compound	symmetry	theory	formation energy [eV/atom]
LiMgIrAl	F-43m	r²SCAN	-0.44